First-principles data

formula, symmetry, case, functional, remark, ΔEf [eV/atom]
tetragonal Cd8Ge, I4/mmm, -, r²SCAN+rVV10+SOC, -, 0.1
trigonal WHfSi2C4, P3m1, "P3m1 configuration, 30% heteroatomic pairs", MS-PBEl, -, 0.2
HfPdNiAl, P63mc, -, DFT (PBEsol), -, -0.7
orthorhombic SnW3Nb2, Cmmm, -, r2SCAN meta-GGA, -, 0.2
orthorhombic InCuAg2S4, Aem2, -, N12, doubtful: it includes the strain energy of another functional's geometry, -0.1
trigonal Sn3TaSSe7, P3m1, -, r²SCAN+D3(BJ), -, -0.5
WCo2Ni, P4/mmm, -, DFT (PBEsol), -, -0.1
Cs2US4, I4/mmm, -, GAM, -, -1.2
tetragonal NbVO4, P-4m2, -, WC, doubtful: it includes the strain energy of another functional's geometry, -2.5
hexagonal NiCaO3, P6_3mc, -, r2SCAN meta-GGA, -, -1.9
tetragonal PtTa2, I4/mmm, -, MS0, -, -0.5
MoNi3, P63/mmc, -, r2SCAN meta-GGA, -, 0.0
cubic ZrBi12O20, I23, -, MS1, doubtful: it includes the strain energy of another functional's geometry, -1.4
tetragonal Bi2Sc2Tl2S, I4/mmm, -, r²SCAN+rVV10, -, -0.8
hexagonal Zr4B2SbS, P-6m2, -, vdW-DF, -, -1.0
orthorhombic SnTi2SiO8, Imm2, -, SevenNet-0+D3(BJ) (machine-learned potential), -, -2.6
monoclinic Cs2SiS3, C2/m, -, PET-MAD-S 1.6 (machine-learned potential), -, -1.4
monoclinic PdAgPt4Ge2, Cm, -, DFT (PBEsol), -, -0.3
orthorhombic GaIn5As4Sb2, Pmm2, -, SCAN, doubtful: it includes the strain energy of another functional's geometry, -0.3
monoclinic GaCuOS, P2_1/c, -, r2SCAN meta-GGA, -, -1.1
AuIn4P2, C2/m, -, SG4, -, 0.0
tetragonal Rh4Ir, I4/m, -, r2SCAN meta-GGA, -, 0.0
tetragonal AlMnCr, I4mm, -, MACE-MPA-0 (machine-learned potential), -, -0.2
Zr5Se4, I4/m, -, SevenNet-l3i5 (machine-learned potential), -, -1.2